{"compound": "CaZnTi2O6", "space_group": "P42mc", "method": "r²SCAN", "calculated density [g cm⁻³]": 4.70, "energy above the convex hull of competing phases [meV per atom]": 15, "cohesive energy of the solid [eV per atom]": 6.04}
{"compound": "Cs₂LuF₅", "space_group": "I4̄m2, #119", "method": "HSE", "calculated minimum direct energy gap [eV]": 6.75}